Sn2Ge3 (I41, no. 80), neutral Ge vacancy (V_Ge) (next to 2 Ge and 2 Sn), 30-atom simulation cell
functional: TPSS
electronic DOS in a window of about ±0.4 eV centered on the Fermi energy: 0.210 states/eV per atom

V3TiC2P2 (P3m1, no. 156)
functional: DFT-LDA
electronic DOS in a window of about ±0.4 eV centered on the Fermi energy: 0.400 states/eV per atom

Ni4MgCa2Sb3 (P-4m2, no. 115), neutral Mg self-interstitial (Mg_i), 30-atom simulation cell
functional: BEEF-vdW
electronic DOS in a window of about ±0.4 eV centered on the Fermi energy: 0.465 states/eV per atom

LiWF6 (Fm-3m), Na substituting for Li, 1 in 4
functional: DFT (PBEsol)
remark: doubtful: the average over energy may be far from the value at the Fermi level itself, and can even change the other way
electronic DOS in a window of about ±0.4 eV centered on the Fermi energy: 1.011 states/eV per atom